With RPBE, we obtain for Cu substituting for Sc at the coincidence interface of Al3Sc(111) with Ta-terminated WC-type TaN(0001) (one solute atom per 0.87 nm², matched at 1:4 surface cells, rotated by 0°, TaN strained by -1.6% and -1.6%) (remark: not checked against measurements; an idealized interface, with no sites tried inside the TaN) a min E_seg vs. substitutional solute in bulk Al3Sc (E_seg < 0: segregation favored) of -0.46 eV.
Calculations on the Al3Sc(111)/O-terminated α-quartz SiO2(0001) coincidence interface with Ru substituted on Sc sites (substituting for Sc 1.3 Å from the interface plane, one solute atom per 0.87 nm², matched at 3:4 surface cells, rotated by 30°, SiO2 strained by 1.7% and 1.7%) with DFT (r2SCAN) (remark: not checked against measurements; an idealized interface, with no sites tried inside the SiO2; the partner has distorted; a lower structure may exist; the solute relaxes over 1 Å off that site) yield an E_seg relative to a substitutional site in bulk Al3Sc (negative if bound) of 0.22 eV.
With DFT (r2SCAN), we obtain for W_Sc substitutional defect at the coincidence-site interface of Al3Sc(111) and TiN(111), the latter N-terminated (one solute atom per 0.87 nm², matched at 1:4 surface cells, rotated by 0°, TiN strained by -3.4% and -3.4%) (remark: not checked against measurements; an idealized interface, with no sites tried inside the TiN) a min E_seg vs. substitutional solute in bulk Al3Sc (E_seg < 0: segregation favored) of -0.37 eV.
With DFT (r2SCAN), we obtain for Mo substituting for Al at the Σ3 (112)[1-10] symmetric tilt grain boundary in L12 Al3Sc (substituting for Al 2.8 Å from the boundary plane, one solute atom per 1.64 nm²) (remark: not checked against measurements) an E_seg relative to a substitutional site in bulk Al3Sc (negative if bound) of -0.14 eV.
Calculations on substitutional Ni on the Al site at the Al3Sc(111)/Ti(0001) coincidence interface (substituting for Al 3.6 Å from the interface plane, one solute atom per 0.87 nm², matched at 1:4 surface cells, rotated by 0°, Ti strained by -1.6% and -1.6%) with DFT (r2SCAN) (remark: not checked against measurements; an idealized interface, with no sites tried inside the Ti) yield an E_seg relative to a substitutional site in bulk Al3Sc (negative if bound) of 0.30 eV.
With DFT (PBEsol), we obtain for Si substituting for Al at the coincidence interface of Al3Sc(111) with Si-terminated 3C-SiC(111) (one solute atom per 1.16 nm², matched at 4:13 surface cells, rotated by 13.9°, SiC strained by 4.1% and 4.1%) (remark: not checked against measurements; an idealized interface, with no sites tried inside the SiC) a min E_seg vs. substitutional solute in bulk Al3Sc (E_seg < 0: segregation favored) of -0.35 eV.